DFT-r2SCAN run on Nb3Co4As4 in Cmm2, No. 35 finished: largest site-resolved magnetic moment = 0.59 μB
r2SCAN+rVV10 run on BaAuP(110) surface in Cmcm, No. 63 finished: surface energy = 0.7 J/m^2
DFT-r2SCAN run on BAs (boron arsenide) in R3m, No. 160 finished: ΔEf = -0.1 eV/atom
DFT-r2SCAN run on CsWO3(OH) in P2_1, No. 4 finished: magnetic moment per atom = 0.0 μB/atom
DFT-r2SCAN run on LiMg2Si in Fm-3m, No. 225 finished: volume per atom = 18 Å3/atom
r2SCAN run on 4H-SiC, doped with 10^18.8 cm⁻³ Al, grown at 1800 °C with anion share 1 finished: log10 of the hole concentration in cm⁻³ = 18.08, base-10 logarithm of the compensating charge per cubic centimeter = 12.33, supersaturation Δμ = -1.16 eV
vdW-DF3-opt2 run on ordered Sn0.5Ge0.5O in P2_1, No. 4 finished: calculated density = 5.26 g/cm3, energy relative to competing phases = 34 meV atom⁻¹
DFT-r2SCAN run on Heusler Ni2HfGa finished: bulk elastic modulus = 176 GPa